First-principles data

cubic Cu4TiSe4 (P-43m, cubic), temperature: 300; Boltzmann equation in PET-MAD, on a structure that the potential relaxed and DFT didn't; share of the lattice thermal conductivity that is tunnelling between modes at 300 K by the Boltzmann equation in a learned potential: 4.00 %; share of the heat-carrying phonons' scattering that is by four-phonon collisions at 300 K by the Boltzmann equation in a learned potential: 18.0 %; free path beyond which half of the heat is carried at 300 K by the Boltzmann equation in a learned potential: 97.6 nm; lattice thermal conductivity along a at 300 K by the Boltzmann equation in a learned potential: 3.06 W/(m K); lattice thermal conductivity along b at 300 K by the Boltzmann equation in a learned potential: 3.06 W/(m K); lattice thermal conductivity along c at 300 K by the Boltzmann equation in a learned potential: 3.06 W/(m K)
hexagonal Nb4H3Se2S6 (P6_3/mmc, hexagonal); r2SCAN+rVV10; density: 4.85 g/cm³; energy above competing phases: 5 meV/atom; cohesive energy: 4.86 eV/atom; states at Fermi level: 0.17 per eV per atom
beta-BiAsO4, (1 1 2) surface; DFT (r2SCAN); surface energy: 0.7 J/m2
monoclinic Sc5SbSe5 (Cm, monoclinic); DFT (r2SCAN); shear modulus: 46 GPa; Young's modulus: 112 GPa
Hf2ZrC2 (C2/m); DFT-PBEsol; phonon-limited resistivity at 300 K along the best direction: 15.69 μΩ cm; ratio of the highest to the lowest resistivity by direction: 1.81; phonon-limited resistivity at 77 K by Ziman's formula: 1.90 μΩ cm; rise of the phonon-limited resistivity with temperature at 300 K: 0.452 % per K; Drude lifetime of the electrons at 300 K: 19.9 fs; plasma energy in PBEsol: 3.62 eV
orthorhombic Mg2ZnS3 (Cmc2_1, orthorhombic); r2SCAN+rVV10; volume: 21 Å³/atom
cubic Cd3BeTe4 (P-43m, cubic); DFT (r2SCAN); lattice thermal conductivity in its best direction at 300 K by the Boltzmann equation in r2SCAN: 4.69 W/(m K)
orthorhombic BaSi (Cmcm, orthorhombic); DFT (r2SCAN); density: 4.34 g/cm³; energy above competing phases: -30 meV/atom; cohesive energy: 3.88 eV/atom; states at Fermi level: 0.24 per eV per atom [measured: density 4.433 g/cm³ (X-ray)]
gamma-Ca2GeO4; hybrid DFT (HSE06); theoretical band gap: 5.5 eV
rhombohedral ThZr2Co9 (R-3m, rhombohedral); DFT (r2SCAN); largest atomic moment: 1.55 μB; magnetisation: 0.72 T; size of the spin polarisation at Fermi level: 41 %; lead of parallel spins over the best other order: 30 meV per magnetic atom
γ-Nb5Si3, (0001) surface; DFT (r2SCAN); surface energy: 2.0 J/m2
tetragonal BeCdSn2P4 (I-4, tetragonal); DFT (r2SCAN); volume: 23 Å³/atom
orthorhombic CuMgInTe3 (C222_1, orthorhombic), (3 1 0) surface; DFT (r2SCAN); surface energy: 0.4 J/m2
orthorhombic MgAl2GeN4 (Pmn2_1, orthorhombic), carriers: electrons; a thermal average over PBEsol's bands (fitted to HSE06's); electrons' conductivity mass on HSE06's bands: 0.297 mₑ
trigonal ordered Mg0.2Zn0.8O (P3m1, trigonal); DFT (r2SCAN); volume: 12 Å³/atom
cubic Nb3Bi (Pm-3n, cubic); Eliashberg theory (on r2SCAN's linear response, with PBEsol's spin-orbit correction); Sommerfeld coefficient γ in r2SCAN, with any correction for spin-orbit coupling: 5.17 mJ/(mol K²); superconducting temperature by anisotropic Eliashberg theory in r2SCAN, with any correction for spin-orbit coupling: 1.5 K; electron-phonon coupling λ: 0.509; superconducting temperature by isotropic Eliashberg theory in r2SCAN, with any correction for spin-orbit coupling: 1.5 K; London penetration depth without defects in r2SCAN, with any correction for spin-orbit coupling: 121 nm; coherence length without defects in r2SCAN, with any correction for spin-orbit coupling: 170 nm